Simulation summary

tetragonal Cu$_{2}$MnSbS$_{4}$ (I$\bar{4}$2m, No. 121) by DFT-r2SCAN -> E$_{f}$ -0.44 eV per atom
triclinic AgCoF$_{4}$ (P$\bar{1}$, No. 2) by r²SCAN+U -> net magnetic moment μ 0.00 μB/atom